Computed values

At the DFT (PBEsol) level, Sc2AlGaO6 (R3, rhombohedral) shows a density of 4.600 g/cm³, a mean distance to the nearest neighbour of 1.938 Å, a lattice constant a of 5.123 Å, a lattice constant c of 13.47 Å, a mean distance from Al to its 6 nearest neighbours of 1.932 Å and a mean distance from Ga to its 6 nearest neighbours of 2.014 Å.
According to DFT (r2SCAN), LaThRu6B4 (P6/mmm, hexagonal) has a density of 10.44 g/cm³, a mean distance to the nearest neighbour of 2.350 Å, a lattice constant a of 5.539 Å, a lattice constant c of 6.109 Å, a mean distance from Th to its 20 nearest neighbours of 3.161 Å and a mean distance from La to its 20 nearest neighbours of 3.164 Å.
According to DFT (PBEsol), Mg4Cr4P4Br3Cl (Imm2, orthorhombic) has a density of 3.072 g/cm³, a mean distance to the nearest neighbour of 2.429 Å, a lattice constant a of 7.543 Å, a lattice constant b of 8.787 Å, a lattice constant c of 11.49 Å and a mean distance from Br to its 4 nearest neighbours of 2.664 Å.
According to DFT (PBE), Li2HgI4 (P-42m, tetragonal) has a density of 4.457 g/cm³, a mean distance to the nearest neighbour of 2.801 Å, a lattice constant a of 6.535 Å, a lattice constant c of 6.299 Å and a mean distance from Li to its 4 nearest neighbours of 2.790 Å.
According to DFT (PBE), Al8SbAs5Bi2 (I-42m) has a density of 4.425 g/cm³, a mean distance to the nearest neighbour of 2.550 Å, a lattice constant a of 5.960 Å, a lattice constant c of 23.89 Å, a mean distance from Sb to its 4 nearest neighbours of 2.660 Å and a mean distance from As to its 4 nearest neighbours of 2.521 Å.
At the DFT (PBEsol) level, KBiO3 (R-3c, rhombohedral) shows a density of 6.674 g/cm³, a mean distance to the nearest neighbour of 2.229 Å, a lattice constant a of 5.966 Å, a lattice constant c of 14.34 Å and a mean distance from K to its 3 nearest neighbours of 2.661 Å.
At the DFT (PBE) level, Y2BiNbO7 (Imma) shows a density of 6.333 g/cm³, a mean distance to the nearest neighbour of 2.123 Å, a lattice constant a of 7.474 Å, a lattice constant b of 7.663 Å, a lattice constant c of 10.84 Å and a mean distance from Nb to its 6 nearest neighbours of 1.983 Å.
According to r2SCAN+D3(BJ), Sc4SbAs3Se8Te4 (R3m, rhombohedral) has a density of 5.447 g/cm³, a mean distance to the nearest neighbour of 2.723 Å, a lattice constant a of 7.845 Å, a lattice constant c of 28.63 Å, a mean distance from Sb to its 6 nearest neighbours of 2.870 Å and a mean distance from As to its 6 nearest neighbours of 2.792 Å.
At the rev-vdW-DF2 level, SnGeTe2 (Pmn21, orthorhombic) shows a density of 6.184 g/cm³, a mean distance to the nearest neighbour of 2.886 Å, a lattice constant a of 4.316 Å, a lattice constant b of 11.96 Å, a lattice constant c of 4.647 Å and a mean distance from Te to its 3 nearest neighbours of 2.915 Å.
At the DFT (PBE) level, Hf3TiO8 (I-42m, tetragonal) shows a density of 8.906 g/cm³, a mean distance to the nearest neighbour of 1.981 Å, a lattice constant a of 5.034 Å, a lattice constant c of 10.46 Å, a mean distance from Hf to its 4 nearest neighbours of 2.091 Å and a mean distance from Ti to its 4 nearest neighbours of 1.863 Å.
At the DFT (PBEsol) level, LiAgF2 (P4/mmm, tetragonal) shows a density of 5.519 g/cm³, a mean distance to the nearest neighbour of 2.462 Å, a mean distance from Ag to its 8 nearest neighbours of 2.462 Å and a mean distance from Li to its 8 nearest neighbours of 2.462 Å.
At the DFT (PBE) level, Co2NiAl3 (P-3m1, trigonal) shows a density of 6.024 g/cm³, a mean distance to the nearest neighbour of 2.476 Å, a lattice constant a of 4.060 Å, a lattice constant c of 4.972 Å, a mean distance from Ni to its 8 nearest neighbours of 2.491 Å and a mean distance from Co to its 8 nearest neighbours of 2.484 Å.